Si3W5 [#140], off-center substitutional N at the W site, the 16k W site / RPBE (remark: not checked against measurements) / formation energy relative to that of N's most stable site (extreme W-rich limit, where a native defect costs no energy): 1.31 eV / formation energy relative to that of N's most stable site (extreme Si-rich limit, where a native defect costs no energy): 0.80 eV / formation energy relative to that of N's most stable site (chemical potentials midway between their two extremes): 0.80 eV
gaseous SnOI2⁻, doublet, anion of: diiodooxotin / ωB97X-D3(BJ) / harmonic wavenumber (mode 1 of 6 in ascending order): 48 cm-1 / harmonic wavenumber (mode 2 of 6 in ascending order): 105 cm-1 / harmonic wavenumber (mode 3 of 6 in ascending order): 114 cm-1 / harmonic wavenumber (mode 4 of 6 in ascending order): 174 cm-1 / harmonic wavenumber (mode 5 of 6 in ascending order): 180 cm-1 / harmonic wavenumber (mode 6 of 6 in ascending order): 669 cm-1